First-principles data

DD-PBE0 on HSE06 geometries predicts that N in an interstitial position (N_i) in 4H-silicon carbide (4H polytype, charge +2, spin 1/2, about Cs symmetry, nucleus: C with 4 Si at 1.84 to 1.90 Å, 2.73 Å from the atom with the most spin, mean of 2 alike) has an isotropic ¹³C hyperfine coupling a of 7.73 MHz, an axial ¹³C hyperfine coupling b (A∥ = a + 2b) of 2.92 MHz and a net spin on the atom (in its Voronoi cell) of 0.024 electrons.

DFT-HSE06 gives a vacancy–H defect pair (V_C–H_i) in cubic diamond (carbon) (charge -2, spin 1/2, about Cs symmetry, nucleus: C with 4 C at 1.48 to 1.55 Å, 1.48 Å from the atom with the most spin, mean of 2 alike, the lower in isotropic coupling's size of 2 such) an isotropic ¹³C hyperfine coupling a of -14.5 MHz, an axial ¹³C hyperfine coupling b (A∥ = a + 2b) of 0.87 MHz, a net spin on the atom (in its Voronoi cell) of -0.005 electrons, a net s spin on the atom (in its PAW sphere) of -0.002 electrons and a net p spin on the atom (in its PAW sphere) of -0.009 electrons.

PBEsol on HSE06 geometries gives a C–F defect pair (C_Si–F_i) in diamond cubic silicon [No. 227] (charge 0, spin 1/2, about Cs symmetry, nucleus: C with 4 Si at 1.95 to 2.01 Å, part of the defect, 1.95 Å from the atom with the most spin) (remark: this charge is never the stable one; probably depends on the cell's size) an isotropic ¹³C hyperfine coupling a of 62.3 MHz, an axial ¹³C hyperfine coupling b (A∥ = a + 2b) of 0.58 MHz and a net spin on the atom (in its Voronoi cell) of 0.025 electrons.

r2SCAN on HSE06 geometries gives C on Si's site next to Ga on Si's site in α-quartz SiO2 [P3221] (charge 0, spin 1/2, about C1 symmetry, nucleus: C with 3 O at 1.23 to 1.31 Å, part of the defect, 2.56 Å from the atom with the most spin) (remark: in a test radical the isotropic part was over 25% off the all-electron value) an isotropic ¹³C hyperfine coupling a of -0.08 MHz and an axial ¹³C hyperfine coupling b (A∥ = a + 2b) of 0.94 MHz.

DFT-HSE06 gives a C–vacancy defect pair (C_O–V_O) in α-alumina [No. 167] (charge +1, spin 1/2, about C1 symmetry, nucleus: C with 4 Al at 1.87 to 2.08 Å, part of the defect and with the most spin) an isotropic ¹³C hyperfine coupling a of 40.2 MHz, an axial ¹³C hyperfine coupling b (A∥ = a + 2b) of 65.5 MHz, a net spin on the atom (in its Voronoi cell) of 0.748 electrons, a net s spin on the atom (in its PAW sphere) of 0.019 electrons and a net p spin on the atom (in its PAW sphere) of 0.376 electrons.

DD-PBE0 on HSE06 geometries predicts that a B–C defect pair (B_Si–C_N) in beta-silicon nitride [No. 176] (charge +1, spin 1/2, on the N site with 3 Si at a mean 1.73 Å, about C1 symmetry, nucleus: C with 1 N at 1.54 Å and 2 Si at 1.88 Å, part of the defect and with the most spin) has an isotropic ¹³C hyperfine coupling a of 139 MHz, an axial ¹³C hyperfine coupling b (A∥ = a + 2b) of 71.3 MHz and a net spin on the atom (in its Voronoi cell) of 0.747 electrons.